Calculated properties

Formula & Symmetry & System & Theory & Remark & Result & expt. \\
\hline
beta-MoSi2 & P6222 & Sn substituting for Si, 2.78% Sn & HISS & - & calculated largest E_g near the Fermi energy 0.637 eV; calculated E_gap (HOMO-LUMO) 0.637 eV & - \\
KNa₂YCl₆ & R3 & - & sX-LDA & - & calculated largest E_g near the Fermi energy 6.182 eV; calculated E_gap (HOMO-LUMO) 6.182 eV & - \\
cation-ordered rock salt Li₃NbO₄ & - & substitutional Au impurity at the Nb site (AuNb), 1 out of 4 & HSE06 & - & calculated largest E_g near the Fermi energy 3.892 eV; calculated E_gap (HOMO-LUMO) 3.892 eV & - \\
alpha-NiMoO₄ & C2/m & substitutional Pt impurity at the Ni site (PtNi) (site 2 of 2), 1 out of 4 & HSE03 & - & calculated largest E_g near the Fermi energy 2.409 eV; calculated E_gap (HOMO-LUMO) 2.409 eV; total spin magnetic moment of the cell 6 μ_B; largest local spin magnetic moment μ_spin 1.732 μ_B & undoped NiMoO4 (C2/m): optical gap 2.81 eV (powder, UV-Vis diffuse reflectance) \\
LuVO₄ & C2/c & - & r2SCAN0 & - & calculated largest E_g near the Fermi energy 5.394 eV; calculated E_gap (HOMO-LUMO) 5.394 eV & LuVO4 (I41/amd): band gap 3.8 eV (single crystal) \\
Rb₃OI & P6₃/mmc & neutral Rb-site vacancy (VRb), 30-atom simulation cell & DD-r2SCANH & doubtful & calculated largest E_g near the Fermi energy 2.505 eV & - \\
In₃GaAs₃Sb & P1 & substitutional Al impurity at the Ga site (AlGa), 1 out of 4 & PBE0-1/3 & doubtful & calculated largest E_g near the Fermi energy 1.110 eV; calculated E_gap (HOMO-LUMO) 1.110 eV & - \\
AgIn₄AlTe₈ & P-42m & substitutional I impurity at the Te site (ITe) (next to 1 Al and 2 In), x_I = 6.25% & LDA & - & calculated largest E_g near the Fermi energy 0.254 eV; calculated E_gap (HOMO-LUMO) 0.000 eV & - \\
B3 LiCl & - & substitutional Zn impurity at the Li site (ZnLi), 1 out of 27 & HSE06 & - & calculated largest E_g near the Fermi energy 4.401 eV; calculated E_gap (HOMO-LUMO) 1.352 eV; total spin magnetic moment of the cell 1 μ_B; largest local spin magnetic moment μ_spin 0.373 μ_B & undoped LiCl (rock-salt, Fm-3m): band gap 9.5 eV (approximate) \\
RbLiMoO₄ & Cc & - & PBEsol & - & calculated largest E_g near the Fermi energy 4.606 eV; calculated E_gap (HOMO-LUMO) 4.606 eV & - \\
WMoSe₂Te₂ & P-3m1 & substitutional As impurity at the Te site (AsTe) (site 2 of 2), 1 out of 16 & HSE06+D3(BJ) & - & calculated largest E_g near the Fermi energy 0.765 eV; calculated E_gap (HOMO-LUMO) 0.000 eV & - \\
GaS₂ & P-1 & - & HISS & - & calculated largest E_g near the Fermi energy 2.644 eV; calculated E_gap (HOMO-LUMO) 2.644 eV & - \\